DFT results

| Formula | Symmetry | System | Theory | Remark | Result |
|---|---|---|---|---|---|
| a-In–Ga–Zn–O with cation ratio In:Ga:Zn = 1:1:2 | - | Zn atom (bonded to 4 O; to 5 O without the defect; 2.53 Å from the defect) at an O vacancy (charge +2; the missing O was bonded to 1 In, 1 Ga and 2 Zn; nearest metals Zn at 1.8 Å, In at 2.3 Å, Zn at 2.5 Å, Zn at 3.0 Å and Ga at 3.1 Å) | HSE06 on r2SCAN geometries | such values missed their lab check; a learned potential made the glass; includes a lasting rearrangement of the glass | ⁶⁷Zn NQCC (C_Q) 35.5 MHz |
| H_i point defect near the interface of a-HfO$_{2}$ on a-InGaZn$_{4}$O$_{7}$ | - | 6.4 Å from interface 2 in a-InGaZn$_{4}$O$_{7}$, bonded to 1 O for q = +1 and to 1 Ga for q = -1 | hybrid DFT (HSE06) | one site in one model; a metastable level; the glass itself may hold the carrier; this method missed its lab check; includes rebonding | vertical charge transition level above the VBM of amorphous InGaZn$_{4}$O$_{7}$ (charge 0 → -1) 3.17 eV; lattice relaxation energy following the vertical 0 → -1 transition 1.55 eV; vertical charge transition level above the VBM of amorphous InGaZn$_{4}$O$_{7}$ (charge -1 → 0) 0.34 eV; lattice relaxation energy following the vertical -1 → 0 transition 1.28 eV; ΔQ between the relaxed geometries of charge states 0 and -1 5.8 amu^½ Å |
| gas-phase Si$_{2}$H$_{6}$ activation by Rh(CH$_{2}$CHCH$_{2}$)(CO)$_{2}$ through oxidative addition to yield Rh(CH$_{2}$CHCH$_{2}$)(SiH$_{3}$)$_{2}$(CO)$_{2}$ | - | - | transition-state theory with Eckart tunneling on PW6B95-D3(BJ)//ωB97X-D3(BJ) | the same calculation in ωB97M-V missed its lab check on rates; may be far slower at low pressure | decadic logarithm of the reaction rate constant in cm³ per molecule per second at 100 °C in the high-pressure limit -19.1; decadic logarithm of the reaction rate constant in cm³ per molecule per second at 200 °C in the high-pressure limit -18.2; decadic logarithm of the reaction rate constant in cm³ per molecule per second at 300 °C in the high-pressure limit -17.6; decadic logarithm of the reaction rate constant in cm³ per molecule per second at 400 °C in the high-pressure limit -17.2 |
| hydroxylated α-Al$_{2}$O$_{3}$(0001) surface (15.3 bridging OH nm⁻²) | - | reaction O-H* + InMe3 → O-InMe2* + CH4 (first ligand exchange), periodic surface cell, 1.37 nm² | r2SCAN+rVV10 | this method missed its lab check on barriers | activation barrier from the adsorbed state 1.01 eV; ΔE$_{TS}$ with reactants at infinite separation as reference -0.28 eV; reverse barrier from the adsorbed products 1.49 eV |
| gaseous P(SiH3) | - | name: (silyl)phosphorus | ωB97M-V//ωB97X-D3(BJ) | - | spin multiplicity of the ground state 3 |
| reaction Ni(EtCp)* → Ni(cyclo[C(CHCH3)CHCHCHCH])* + H* on Ni(111) | - | - | r2SCAN+rVV10//rev-vdW-DF2 | the same calculation in rev-vdW-DF2 missed its lab check | E$_{TS}$ − E$_{IS}$, with the adsorbed reactant as initial state 0.82 eV |
| the Σ43 (556)[1-10] symmetric tilt grain boundary in bcc Ta | - | - | DFT (r2SCAN) | not checked against measurements; a lower structure may exist; may depend on the cell's size | reversible work of separation into plain, relaxed crystal faces 4.58 J/m^2 |
| gaseous Co(PF3)3 | - | name: tris(trifluorophosphine)cobalt | binary-encounter-Bethe (BEB) theory on Hartree-Fock orbitals with an ωB97M-V threshold | not checked against measurements; Hartree-Fock's electronic state may differ from DFT's | maximum total EI cross section 17.4 Å²; position of the maximum in the electron ionisation cross-section 118 eV |
| substitutional Al on the Si site 2.3 Å below the Mo/Si-terminated (110) surface of tetragonal MoSi$_{2}$ | - | - | rev-vdW-DF2 | - | Al height above the topmost atoms of the clean surface -2.25 Å; shift of Al from its lattice site 0.03 Å; nearest-neighbor Al–Si distance 2.57 Å; nearest-neighbor Al–Mo distance 2.62 Å; partial charge on Al from Bader analysis 1.73 e; maximum host-atom displacement 0.09 Å |
| LiYCu$_{2}$P$_{2}$ | P$\bar{3}$m1 | r2SCAN lattice parameters and atomic positions | HSE06 + Boltzmann transport with a constant mean free path | the same calculation in r2SCAN missed its lab check; its Fermi surface is small, so slight doping could change this greatly | ordinary R$_{H}$ at 295 K (H ∥ a, low-field limit, negative if electron-like) -86.3 ×10⁻¹⁰ m³/C; low-field ordinary R$_{H}$ (295 K, H ∥ c) 52.0 ×10⁻¹⁰ m³/C; orientation-averaged normal Hall coefficient at 295 K (low field, negative for n-type conduction) -40.2 ×10⁻¹⁰ m³/C |
| W | Im-3m | interstitial P, under 1 bar of P2, if no compound forms | DFT (r2SCAN) | not checked against measurements | log10 of the equilibrium concentration of dissolved P in atoms per host atom at 100 °C -70.8; log10 of the equilibrium concentration of dissolved P in atoms per host atom at 400 °C -41.3; log10 of the equilibrium concentration of dissolved P in atoms per host atom at 800 °C -27.6 |
| free pair of neutral boron and osmium atoms | - | classical trajectories on the repulsive branch of the lowest potential curve found, at the stated c.m. energy | scalar-relativistic ωB97M-V | not checked against measurements | transport cross section at 100 eV 2.50 Å²; transport cross section at 300 eV 1.48 Å²; transport cross section at 1000 eV 0.721 Å²; transport cross section at 3000 eV 0.330 Å² |